- F-43m AlP(100) on P42/mmc PtS(101): r²SCAN+rVV10 work of separation 1.89 J m⁻², shortest distance across the interface 2.09 Å, interfacial dipole energy 0.31 eV
- TaN(100) [Fm-3m] covered by Ni<sub>3</sub>P(100) [I-4]: r²SCAN+rVV10 work of separation 3.31 J m⁻², shortest distance across the interface 1.91 Å, work function of Ni<sub>3</sub>P minus that of TaN 1.69 eV